Calculated properties

cubic NiGaAl (F-43m, cubic) | the RPA on the bulk modulus (on r2SCAN's orbitals) | bulk modulus in the random-phase approximation 115 GPa
tetragonal AgAu2BiO (P4/nmm, tetragonal) | r2SCAN+rVV10 | formation enthalpy -0.28 eV per atom